Within r2SCAN+rVV10, ZnBaSbH (P4/nmm) is found to have a calculated bandgap of 0.00 eV.
TbLiS$_{2}$ (R-3m) was studied in r²SCAN, where its shear modulus μ equals 31 GPa and its tensile modulus equals 76 GPa.
Within r²SCAN, RaVSe3 (Cmc21) is found to have an E$_{f}$ of -1.46 eV atom⁻¹.
AlZrHf$_{2}$N (Cmcm) was studied in the Boltzmann equation for a metal (r2SCAN, scaled by Ziman's formula, with PBEsol's spin-orbit correction), where its phonon contribution to the resistivity at 77 K from Ziman's formula with the r2SCAN functional and any spin-orbit coupling (SOC) correction equals 4.04 micro-ohm cm.
Within HSEsol, Ba$_{2}$AsCl (I4$_{1}$/amd) is found to have a cell volume per atom of 35.2 Å^3/atom.
Within r2SCAN, intrinsic part, bands filled at 300 K, NiHf$_{3}$N (Cmcm) is found to have a SHC for spin along the spin-current direction (r2SCAN) of 92 ħ/e S/cm and an intrinsic spin Hall conductivity calculated with r²SCAN of -128 ħ/e S/cm.
Ta$_{4}$N$_{5}$ (I4/m) was studied in r2SCAN, at 300 K with vibrations, where its V(300 K) from r2SCAN with phonon contributions equals 11.26 Å^3/atom.
Within r²SCAN, AsClF₂(010) (No. 40) is found to have a VBM depth below vacuum of 8.25 eV.
ZnIn2SnP4 (I-42m) was studied in TASK, where its calculated direct–fundamental bandgap difference (TASK) equals 0.00 eV.
A (10-10) slab of Ni$_{5}$Y (P6/mmm) was studied in r²SCAN, where its surface energy equals 2.08 J/m2.
Within HSE06, GaNaP (C2/m) is found to have a cell volume per atom of 21.5 Å^3/atom.
Pr3GaTe2 (Fddd) was studied in Boltzmann equation in r2SCAN+rVV10, where its relative coherence contribution to the lattice thermal conductivity at 300 K (BTE, r2SCAN) equals 6.00 % and its r2SCAN Boltzmann-equation mean phonon linewidth relative to frequency at 300 K equals 0.50 %.
Within r²SCAN, zincite (ZnO) is found to have a net spin moment of 0.00 μB per atom. As measured, ZnO (P63mc) has a saturation moment per atom of 0.0045 μB (298 K, defect-induced magnetism, 480 nm thick film, maximum versus thickness; bulk is diamagnetic, SQUID magnetometry).
Within r²SCAN, NbTi$_{2}$O$_{6}$ (P4$_{2}$/mnm) is found to have a bulk elastic modulus of 227 GPa.
Within r²SCAN, Tl2S3 (Cmc21) is found to have an E$_{f}$ of -0.26 eV atom⁻¹.
Within r2SCAN+rVV10, Ge$_{2}$TeS (Pm) is found to have a cell volume per atom of 25.2 Å^3/atom.
Fe$_{7}$Ti (Im-3m) (j: 1.0, double counting: fixed, bands: r2scan, kelvin: 600, wavelength: 5000) was studied in r2SCAN+DMFT at 600 K with J = 1 eV and a fixed double counting, paramagnetic, from the conductivity under 0.5 eV, where its DMFT plasma frequency from the optical conductivity below 0.5 eV equals 4.77 eV.
Within r²SCAN, SnNbTi$_{2}$ (P4$_{2}$/mmc) is found to have an E$_{f}$ of -0.28 eV atom⁻¹.
Within r2SCAN+rVV10, W$_{2}$Ta (Fmmm) is found to have a shear modulus μ of 115 GPa and a tensile modulus of 304 GPa.
Sb$_{2}$OS$_{2}$ (P-1) was studied in r2SCAN with independent particles and HSE06's gap, where its spread of the absorption onset energy E$_{onset}$ between polarisations equals 0.46 eV, its high-frequency dielectric constant ε$_{∞}$ in the independent-particle approximation equals 8.96, its maximum theoretical power conversion efficiency (PCE) of a solar absorber layer 500 nm thick equals 23.4 % and its abs. coeff. (589 nm) equals 1.04 per μm.
In$_{2}$La$_{6}$O (Fm-3m) was studied in PBEsol, where its density equals 7.02 g cm⁻³, its formation energy with respect to competing phases equals 103 meV atom⁻¹ and its total density of states (TDOS) at E$_{F}$ equals 0.94 per eV per atom.
Within DD-RSH-CAM, Mg$_{7}$SiN$_{6}$ (Ibam) is found to have a calculated E$_{g}$^dir − E$_{g}$ (DD-RSH-CAM) of 0.18 eV.
Within r²SCAN, CoDyB$_{4}$ (Pbam) (remark: 4f levels left out) is found to have a calculated bandgap of 0.00 eV.
TiCrLaCaO$_{6}$ (P2$_{1}$) was studied in r2SCAN+U, with HSE06's ε∞, where its top of the phonon spectrum at Γ with the LO–TO correction applied equals 783 cm-1 and its dielectric factor 1/ε∞ − 1/ε0 in the Fröhlich coupling equals 0.1829.
Within r²SCAN, PbAs$_{2}$O$_{6}$ (P-31m) is found to have a density of 6.57 g cm⁻³, a formation energy with respect to competing phases of -67 meV atom⁻¹ and a cohesive energy of 4.24 eV atom⁻¹. As measured, it has a density of 6.42 g/cm³ (288 K).
La$_{4}$Pb$_{2}$I$_{2}$Cl (P-3m1) was studied in r²SCAN, where its λ⟨ω²⟩ (r2SCAN) equals 43 meV² and its Allen-Dynes logarithmic average frequency ω$_{ln}$ calculated with the r2SCAN functional equals 9.3 meV.
Within r2SCAN+rVV10, PdK$_{2}$S$_{2}$ (Immm) is found to have a density of 3.49 g cm⁻³, a formation energy with respect to competing phases of -82 meV atom⁻¹ and a cohesive energy of 3.57 eV atom⁻¹.
Within r²SCAN, ε-Mn$_{4}$N is found to have a max. atomic moment of 4.25 μ_B, a magnetization of 1.08 T, an absolute DOS spin polarization at E$_{F}$ of 18 % and an energy change from FM to the most stable non-FM ordering of -172.3 meV per magnetic atom. Experimentally, Mn4N (Pm-3m) has an ordered moment of 3.85 μB (ε, for Mn, 77 K, Mn I site, neutron diffraction) and a saturation magnetisation of 0.23 T (cubic, 298 K).
Within r²SCAN, Sn$_{3}$Rh$_{2}$ (P6$_{3}$/mmc) is found to have a cell volume per atom of 20.5 Å^3/atom.
Within Boltzmann equation in r2SCAN, with Cd's mass set to 65.4, spinel Co$_{2}$CdO$_{4}$ (temperature: 300, mass of: Cd, mass: 65.4) is found to have a wave-like tunneling fraction of the lattice thermal conductivity at 300 K from the Boltzmann transport equation in r2SCAN with the mass of one element altered of 3.38 %, a four-phonon contribution to the total scattering rate of heat-carrying phonons at 300 K with one element's mass modified (BTE, r2SCAN) of 2.9 %, a phonon MFP at 50% κ$_{L}$ accumulation at 300 K from the r2SCAN BTE with the atomic mass of one element modified of 73.0 nm, a κ$_{ph}$,a (300 K, r2SCAN BTE, modified mass for one atomic species) of 25.57 W/mK, a b-axis lattice thermal conductivity at 300 K (BTE, r2SCAN) with the atomic mass of one element changed of 25.57 W/mK and a c-axis lattice thermal conductivity at 300 K from the Boltzmann transport equation in r2SCAN with the atomic mass of one element altered of 25.57 W/mK.
Ni$_{3}$Fe$_{4}$ (I4/mmm) (double counting: fixed, bands: r2scan, kelvin: 600) was studied in r2SCAN+DMFT at 600 K with a fixed double counting, paramagnetic, with an assumed rate for phonons, where its DMFT resistivity at 600 K equals 77 micro-ohm cm and its Seebeck coefficient S of the paramagnetic phase at T = 600 K from DMFT equals -4 μV K⁻¹.
Within r²SCAN, Ti4GaAlN2 (P-6m2) (remark: without scattering by electrons; metallic, and in good metals electrons carry most of the heat; the lattice part leaves out scattering by electrons, so may be too high) is found to have a κ$_{e}$ (Wiedemann–Franz, 300 K) of 32.00 W/mK, a lattice thermal conductivity κ$_{a}$ at 300 K from r2SCAN BTE calculations of 24.72 W/mK, a κ$_{L}$ along b at 300 K (r2SCAN, phonon BTE) of 24.72 W/mK, a r2SCAN BTE lattice thermal conductivity along c at 300 K of 10.02 W/mK, a lattice contribution to the thermal conductivity at 300 K (directional average, single isotope per element, r2SCAN + BTE) of 21.00 W/mK and a max. principal κ$_{L}$ (300 K, BTE, r2SCAN) of 24.72 W/mK.